| Crystal | Space group | Case | Theory | Result |
|---|---|---|---|---|
| F2 Ge1 O1 Sn1 | C2/m, #12 | - | r2SCAN + SOC | r2SCAN+SOC band gap 3.16 eV |
| Fr1 Gd1 O2 | P6_3/mmc, #194 | 155Gd Mössbauer effect | DFT (r2SCAN) | Gd isomer shift relative to the SmPd3 source 0.53 mm/s; Gd quadrupole interaction eQV_zz 9.99 mm/s; EFG tensor eigenvalue Vzz for Gd 22.7 ×10²¹ V/m²; Gd-site field-gradient asymmetry parameter 0.00 |
| SrPdPtSn | R3m | - | DFT (r2SCAN) | average Bader charge of Sr 1.44 e; average Bader charge of Pd -0.67 e; average Bader charge of Pt -1.17 e; average Bader charge of Sn 0.39 e |
| Ca3 In1 P1 | C2/m, #12 | - | r2SCAN+rVV10 | reflectivity at 450 nm 40 %; reflectivity at 550 nm 43 %; reflectivity at 633 nm 41 %; reflectivity at 650 nm 41 % |
| F2 O1 Pu1 | C2/c, #15 | - | DFT (r2SCAN) | saturation magnetisation μ_0M_s 0.72 T |
| Cs2 H5 Hg1 Rb1 | I4/mcm, #140 | - | DFT (r2SCAN) | electron DOS mass mde 0.51 m_e; NC (300 K) 9.2e+18 per cm³; E_CB2 − E_CB1 0.19 eV; hole mass 1.0 m_e; density-of-states mass md* for holes 1.0 m_e; valence band effective density of states Nv at 300 K 2.6e+19 per cm³ |
| Hf1 N2 Ti1 | P4/mmm, #123 | - | DFT (r2SCAN) | E_form -1.89 eV/atom |
| Al5 Mn6 Ti1 | Immm, #71 | - | DFT (r2SCAN) | E_form -0.31 eV/atom |
| C3H4N4Na2O7 | C2/c, #15 | - | r2SCAN+rVV10 | ratio of bulk modulus to shear modulus 2.69; speed of sound (longitudinal) 4.71 km s⁻¹; shear wave velocity 2.35 km s⁻¹; average sound velocity 2.64 km s⁻¹; θD 361 K; minimum lattice contribution to the thermal conductivity 1.1 W m-1 K-1 |
| Sc5Mg4Cu | P4/mmm | - | DFT (r2SCAN) | theoretical energy band gap 0.00 eV |
| Pb2 Se6 Tl2 U1 | C2/m, #12 | - | r2SCAN+rVV10 | electron DOS mass mde 32 m_e; NC (300 K) 4.5e+21 per cm³; E_CB2 − E_CB1 0.24 eV; hole mass 1.6 m_e; density-of-states mass md* for holes 5.5 m_e; valence band effective density of states Nv at 300 K 3.2e+20 per cm³ |
| alpha-zinc pyrophosphate | C2/c, #15 | - | DFT (r2SCAN) | elastic tensor component C11 200 GPa; elastic tensor component C12 82.8 GPa; elastic tensor component C13 74.0 GPa; elastic tensor component C22 222 GPa; elastic tensor component C23 85.7 GPa; elastic tensor component C33 150 GPa |
| As1 Cr1 Ti1 | Pnma, #62 | - | DFT (r2SCAN) | occupation n_4p per As atom 3.9; barycentre of the filled part of the As 4p band referenced to the Fermi energy -4.80 eV |
| Br6 In1 Pb1 Ti1 | P1, #1 | - | r2SCAN+U+rVV10 shifted to the HSE06 gap | theoretical blueshift of the absorption onset from the bandgap 0.12 eV; direct absorption onset at α = 10 μm⁻¹ 3.10 eV; absorption coefficient at 589 nm from direct transitions 0.00 per μm; η_max of an ideal 0.5 μm thick solar cell (direct transitions only) 13.4 % |
| Hg1 Na4 Tl3 | P-4m2, #115 | - | DFT (r2SCAN) | average Bader charge of Na 0.77 e; average Bader charge of Hg -0.91 e; average Bader charge of Tl -0.73 e |
| Be2 Ta3 | P4/mbm, #127 | - | DFT (r2SCAN) | distance between nearest beryllium atoms 2.10 angstrom; Ta–Be nearest-neighbor distance 2.53 angstrom |